{"compound": "bare TiN(100)", "system": "reaction MoO2Cl2 → MoO2Cl2* (between the inhibitors) at a full inhibitor layer of 1-hexyne (bound by BuCCH → C6H9* + ½ H2; 5.6 per nm²), less one molecule per cell,, 1.78 nm² cell", "method": "optB88-vdW//r2SCAN+rVV10", "remark": "not checked against measurements; the top may be a constrained point on the way into the layer", "transition-state energy (relative to the separated reactants) [eV]": -0.41, "activation barrier (from the adsorbed state) [eV]": 0.37}